At the r2SCAN level, a Zn atom (bonded to 5 O; 3.91 Å from the defect) at an O vacancy with one H 4.1 Å away (charge -1; as H on metal; the missing O was bonded to 1 In and 3 Zn; the metals nearest to the vacant site are In at 1.4 Å, Zn at 1.8 Å, Zn at 2.1 Å, Zn at 2.7 Å and Zn at 3.3 Å) in a-In-Zn-O (cation ratio In:Zn = 1:3) (remark: not checked against measurements; a learned potential made the glass; it may ionize in a larger cell; metals trap two of the electrons, and in HSE06 such forms are almost never as stable as charge +1; without the cell's charged background, about 0.2 eV higher per unit of positive charge; with the core hole its sign may differ) shows an initial-state zinc 1s core-electron binding energy minus its mean value in the film without defects of -0.38 eV and an initial-state Zn 1s core-level shift (CLS) from the same atom's binding energy in the pristine structure of -0.11 eV. At the rev-vdW-DF2 level, the reaction Al(CH3)2Cl* → Al(CH3)Cl* + CH3* on Al-terminated Al3Ta(110) precovered with 7.2 Br per nm² (1.4 nm² cell) (remark: the barrier may be far too high, as the path may not begin at the reactant's lowest pose; the surface itself rearranges; counts from the reactant's rearranged layer; the top may be too high, as its layer is in a higher form than the reactant's; may include a further rebuilding of the surface) shows a d<sub>TS</sub>(Al-C), breaking bond of 3.17 Å, a transition-state imaginary-mode wavenumber with immobile slab atoms, sign dropped of 70 cm-1, a net Bader charge of the adsorbate at the transition state of 0.06 e and a zero-point energy contribution to the forward activation barrier of 0.00 eV.